Simulation summary

1. orthorhombic disilicon dinitride oxide (Si2N2O) (Cmc2_1), C(N)-O(N) complex, q = +1, S = 1/2, approximately C1 symmetry: DD-PBE0 on HSE06 geometries net spin on all the C atoms 0.81 electrons, net spin on all the N atoms 0.08 electrons, net spin on all the O atoms 0.06 electrons, net spin on all the Si atoms 0.05 electrons
2. 4H-silicon carbide, C(Si)-Mg(Si) complex, 4H, q = -1, S = 1/2, Si(k)–Si(k) sites, approx. C1 symmetry: DD-PBE0 on HSE06 geometries net spin on all the C atoms 0.90 electrons, net spin on all the Mg atoms 0.06 electrons, net spin on all the Si atoms 0.04 electrons
3. α-quartz silica, C(O)-S(O) complex, q = +1, S = 1/2, approximately C1 symmetry: r2SCAN on HSE06 geometries net spin on all the C atoms 0.73 electrons, net spin on all the O atoms 0.11 electrons, net spin on all the S atoms 0.10 electrons, net spin on all the Si atoms 0.07 electrons
4. ordered Hf0.5Zr0.5O2 (Pc), C(O)-C(O) complex, polar o-phase, (001)-layered Hf/Zr superlattice, q = +1, spin-1/2, sites: O with 2 Hf + 2 Zr at 2.19 Å on average, and O with 2 Hf + 2 Zr at 2.19 Å on average, ~C1 local symmetry: DD-PBE0 on HSE06 geometries (remark: this charge is never the stable one) net spin on all the C atoms 0.51 electrons, net spin on all the Hf atoms 0.03 electrons, net spin on all the O atoms 0.19 electrons, net spin on all the Zr atoms 0.27 electrons
5. c-indium(III) oxide, C(O)-F(O) complex, q = 0, S = 1/2, approximately C1 symmetry: PBEsol on HSE06 geometries (remark: this charge is never the stable one) net spin on all the C atoms 0.61 electrons, net spin on all the F atoms 0.01 electrons, net spin on all the In atoms 0.09 electrons, net spin on all the O atoms 0.30 electrons